AlBiSe$_2$ (space group R$\bar{3}$m) was studied in r2SCAN+rVV10, where its volume equals 24.8 Å³ per atom. Within DFT-r2SCAN, Fe$_2$V$_3$SiN (space group Fd$\bar{3}$m) (treated as non-magnetic) is found to have a volume of 10.6 Å³ per atom. TiTaO4 (space group P-421m) was studied in r2SCAN+U, where its volume equals 11.4 Å³ per atom. Pt2Rh3O6 (space group P-3m1) was studied in r2SCAN+D4, where its volume equals 11.7 Å³ per atom.